{"formula": "La2PtAl3", "sg": "R-3m", "xc": "r²SCAN", "shear modulus [GPa]": 44.5, "Young's modulus [GPa]": 114, "Poisson ratio": 0.28, "density [g/cm³]": 7.24, "hydrostatic bulk modulus [GPa]": 88.2, "universal anisotropy index": 0.19}
{"formula": "Ca2PtAs2", "sg": "C2/m, No. 12", "xc": "r²SCAN", "formation energy [eV/atom]": -1.13}
{"formula": "Ti2PtAl", "sg": "Immm, No. 71", "xc": "r²SCAN", "sizes of spin moments (with spin-orbit coupling, Ti) [μB]": 0.64}
{"formula": "CuZrTiS4", "sg": "Imma, No. 74", "xc": "r²SCAN", "states at the Fermi level per eV per atom of its element (Cu 3d)": 0.075, "states at the Fermi level per eV per atom of its element (Zr 4d)": 0.68, "states at the Fermi level per eV per atom of its element (Ti 3d)": 1.78, "states at the Fermi level per eV per atom of its element (S 3p)": 0.094}
{"formula": "Hf3Rh2C2", "sg": "I4/mmm, No. 139", "xc": "r²SCAN", "mean Bader charge (Hf) [e]": 1.91, "mean Bader charge (Rh) [e]": -1.03, "mean Bader charge (C) [e]": -1.84}
{"formula": "MnSb3(PO4)4", "sg": "Pm, No. 6", "xc": "r²SCAN+U", "spin polarisation of current [%]": 82}
{"formula": "K2AsS3", "sg": "C2/m, No. 12", "xc": "r²SCAN+rVV10", "formation energy [eV/atom]": -0.93}
{"formula": "CaGe3Se4", "sg": "Pm, No. 6", "xc": "r²SCAN+rVV10", "hydrostatic bulk modulus [GPa]": 37.1}
{"formula": "LaZn2AsN", "sg": "Cmcm, No. 63", "xc": "r²SCAN", "field gradient Vzz (N) [×10²¹ V/m²]": 3.89, "field gradient's asymmetry (N)": 0.00, "quadrupole coupling size (N) [MHz]": 1.92, "highest NQR line (N) [MHz]": 1.44}
{"formula": "ordered Bi2Te1.5S1.5", "sg": "R3m, No. 160", "xc": "r²SCAN+rVV10", "band centre from the valence band top (filled shells, Te 5p) [eV]": -2.09, "electrons per atom (filled shells, S 3p)": 4.7, "band centre from the valence band top (filled shells, S 3p) [eV]": -2.67}
{"formula": "Ag4Zn15Al", "sg": "P4/mmm, No. 123", "xc": "r²SCAN", "plasma frequency [eV]": 7.89, "rms Fermi velocity [×10⁵ m/s]": 10.9, "resistivity times mean free path [×10⁻¹⁶ Ω m²]": 9.57, "lowest plasma frequency [eV]": 6.91, "highest plasma frequency [eV]": 8.34, "resistivity times mean free path along best axis [×10⁻¹⁶ Ω m²]": 8.61}
{"formula": "Y4AuPSe2", "sg": "P2/m, No. 10", "xc": "r²SCAN", "elastic constant (C44) [GPa]": 50.5, "elastic constant (C55) [GPa]": 50.0, "elastic constant (C66) [GPa]": 40.4, "elastic constant (C15) [GPa]": -17.1, "elastic constant (C25) [GPa]": 19.8, "elastic constant (C35) [GPa]": 0.9}
{"formula": "Ag3PuBr2F6", "sg": "C2/m, No. 12", "xc": "r²SCAN+U", "nearest neighbours (Pu–F) [Å]": 2.07, "nearest neighbours (Ag–F) [Å]": 2.52, "nearest neighbours (Ag–Br) [Å]": 2.57}
{"formula": "Ba2AuZn6Al", "sg": "C2/m, No. 12", "xc": "r²SCAN", "unscreened plasma energy of free electrons [eV]": 3.13, "least unscreened plasma energy over polarisations [eV]": 2.61, "lowest plasmon [eV]": 10.34, "plasmonic quality −ε1/ε2 at 633 nm": 0.50, "sunlight absorbed by an opaque piece [%]": 37, "daylight through a 10 nm film [%]": 27}
{"formula": "Ba7Br2Cl12", "sg": "P-6, No. 174", "xc": "r²SCAN+rVV10", "mean Bader basin volume (Ba) [Å³]": 26.3, "mean Bader basin volume (Br) [Å³]": 44.6, "mean Bader basin volume (Cl) [Å³]": 30.0}
{"formula": "YVSb3", "sg": "Pbcm, No. 57", "xc": "r²SCAN", "states at the Fermi level [per eV per atom]": 0.35}